Formula; Space group; Method; Real part of the refractive index; Double refraction; expt.
LaB3O6; No. 146; HSE06, of the electrons alone, at long wavelengths; 1.863; 0.006; LaB3O6 (phase not stated): refractive index 1.791 (at 589 nm, greatest principal value)
NaAgPb2F6; No. 146; r2SCAN, of the electrons alone; 1.794; 0.077; -
Ra7SrO8; No. 123; r2SCAN, of the electrons alone; 1.983; 0.002; -
Li6MgMoO6F2; Fm-3m; r2SCAN, of the electrons alone; 1.891; 0.000; -
Mg4Mn5(AsO4)6; P21/c; PBEsol+U, of the electrons alone, at long wavelengths; 1.817; 0.080; -
β-MnO2; P42/mnm; PBEsol+U, of the electrons alone, at long wavelengths; 3.393; 0.060; refractive index 2.4 (pyrolusite, at 589 nm)
As2SeS2; Cmc21; r2SCAN, of the electrons alone, at long wavelengths; 2.683; 0.341; As2SeS2 (amorphous): refractive index 2.55 (at 1550 nm)
TiF2; No. 225; PBEsol, of the electrons alone; 2.027; 0.000; -